Computed values

| compound | symmetry | system | functional | remark | result |
|---|---|---|---|---|---|
| the Σ5 (310)[001] symmetric tilt grain boundary in rock-salt HfN | - | - | RPBE | not checked against measurements; a lower structure may exist | work of separation (W$_{sep}$) 1.84 J/m2 |
| wurtzite GaN with Y on 33.3% of the cation sites | - | (0001) film at +1% biaxial strain, one quasi-random Ga32Y16N48 cell, single domain | r²SCAN+rVV10 | this method missed its lab check | clamped-film piezoelectric coefficient d$_{33}$,f along the film normal 9.82 pm/V |
| a free-standing (101) film of 5 cation layers cut from tetragonal (P42/nmc) HfO2 | - | indexed on a 3.6 × 3.6 × 5.2 Å cell, with 4 × (O replaced by NH) on each face per 45 Å² cell | r²SCAN+rVV10 | not checked against measurements; it may have no barrier to the lower form; only metastable | effective CN in cation plane 1, numbered from the surface inward and averaged over both faces 6.5; effective CN in cation plane 2, numbered from the surface inward and averaged over both faces 7.2; effective CN in cation plane 3, numbered from the surface inward and averaged over both faces 7.0 |
| α-MoO$_3$(010) (initially bare) after replacement of 10.8 O/nm² with 2 F per O | - | 1.29 nm² surface cell | r²SCAN+rVV10 | a rebuilt layer, which a real surface needn't reach; from a provisional projection; the slab may be too thin | average Mo-O back-bond ICOHP before surface modification (bonds that stay intact, surface Mo that receives 2 added F) -5.96 eV; back-bond strength as mean ICOHP after modification, intact Mo–O bonds of surface Mo bonded to 2 added F -6.12 eV |
| MoP4 | C2/c | - | RPBE//rev-vdW-DF2 | not checked against measurements | Δ$_f$H at T = 298 K, harmonic, referenced to Mo(s) + black P -0.342 eV/atom |
| first-order saddle point along the gas-phase oxidative-addition pathway from PtCl2(CO) + N2H4 to Pt(NH2)2Cl2(CO) | - | on the singlet potential energy surface | ωB97X-D3(BJ) | spin-contaminated | length of the N-N bond being cleaved 2.13 Å; breaking-bond N-N bond order (Mayer) 0.52; Pt-N distance (shorter forming bond) 1.96 Å; Pt-N Mayer bond order (shorter forming bond) 0.75; Pt-N distance (longer forming bond) 2.19 Å; Pt-N Mayer bond order (longer forming bond) 0.52 |
| H-terminated Si(100)-(2×1), one H per surface dimer atom | - | RuO4 adsorbed, 1.18 nm² surface unit cell, gas-phase pressure of 10 Pa | transition-state theory on rev-vdW-DF2//r²SCAN+rVV10 | not checked against measurements; a lower, reacted state exists; an electron probably moves on adsorption | log10(θ) at adsorption-desorption equilibrium for the intact molecule, 250 °C, reactions ignored -8.7 |
| Cu | Fm-3m | Ta-B pair (Ta on Cu's site and interstitial B), 108-site supercell, 4.14 Å apart, sharing 1 host neighbour, B beside 6 Cu | r2SCAN | - | shortest B-Cu interatomic distance 1.91 Å |
| gas-phase reaction Hf(iPr)Cl3 → HfHCl3 + propene | - | - | ωB97M-V//PBE0-D3(BJ) | not checked against measurements | ΔH$_{rxn}$ at 298 K 119.8 kJ mol⁻¹; reaction Gibbs energy, Δ$_r$G, at T = 298 K and p = 1 bar 73 kJ mol⁻¹; reaction Gibbs energy, Δ$_r$G, at T = 500 K and p = 1 bar 38 kJ mol⁻¹; reaction Gibbs energy, Δ$_r$G, at T = 700 K and p = 1 bar 4 kJ mol⁻¹ |
| pristine Rh(111) | - | C atom (bonded to 3 H and Si; one of 2 alike) of intact adsorbed SiMe2(NMe2)2, adsorbed at a surface density of 1.01 × 10¹⁴ per cm² | r²SCAN+rVV10 | - | shortest C-H bond distance 1.09 Å; longest C-H bond distance 1.10 Å; d(C–Si) 1.85 Å; height h above the top non-H atom of the adsorbate-free slab 3.2 Å |
| bare α-Al2O3(0001) | - | surface Al atom (bonded to 3 O, and to Cl of the adsorbate; 0.3 Å above the adsorbate-free surface's top heavy atom) beside reacted GeCl4 (split into Cl3Ge (on Al and O) and Cl (on Al)), coverage 0.73 per nm² | PBEsol ΔSCF on r²SCAN+rVV10 geometries | its lab check passed, but had no case like this; its calibration, in a metal, may not carry over; other products may be lower | E$_B$(Al 2p3/2) (adsorbate-free surface E$_{vac}$ = 0, calibrated to one experimental line) 78.74 eV |
| amorphous In-Ga-Zn oxide (In:Ga:Zn = 4:2:3) | - | In atom (bonded to 5 O; to 6 O without the defect; 2.47 Å from the defect) at an O vacancy holding one H (charge +1; as H on metal; the missing O was bonded to 1 In, 1 Ga and 2 Zn; nearest metals Ga at 1.7 Å, Zn at 2.1 Å, In at 2.5 Å, Zn at 2.8 Å and Zn at 3.5 Å) | r2SCAN | not checked against measurements; a learned potential made the glass; without the cell's charged background, about 0.2 eV higher per unit of positive charge; with the core hole its sign may differ | In 1s XPS binding energy shift (initial-state approximation) referenced to the mean of all In sites in the defect-free film 0.01 eV; defect-induced initial-state shift in the In 1s binding energy of the same atom 0.09 eV |
| N diffusion into the Al-terminated RuAl(100) surface | - | 1.4 N/nm², most stable site at depth ≤ 2.15 Å → most stable site at 2.15–4.3 Å depth | rev-vdW-DF2 | not checked against measurements | effective barrier for the overall process, ZPE not included 1.82 eV; barrier zero-point correction ΔZPE -0.04 eV; frequency factor at 300 °C 1.1e+13 s⁻¹ |
| the gas-phase reaction BiCl3 → BiCl2 + Cl | - | - | PBE0-D3(BJ) | not checked against measurements | DH_298 (bond dissociation enthalpy) 300.4 kJ mol⁻¹; reaction entropy change at 298 K, 1 bar 136 J/(mol K) |
| electron-induced dipolar dissociation of gaseous SOI$_2$ into O⁻ and SI$_2$⁺ | - | - | CCSD(T)//ωB97X-D3(BJ) | not checked against measurements | thermochemical threshold at 0 K 11.09 eV |
| Pca2₁ Hf$_{0.5}$Zr$_{0.5}$O$_2$ with 12.5% Y on cation sites, compensated by vacancies on 3.12% of O sites | - | stress-free, single Hf$_{14}$Zr$_{14}$Y$_4$O$_{62}$ special quasirandom structure, lowest-barrier path found without constraints for polarization reversal in 32 formula units | r²SCAN+rVV10 | - | volume per cation at the transition state 34.40 Å^3; computed bandgap energy (at the transition state) 4.26 eV |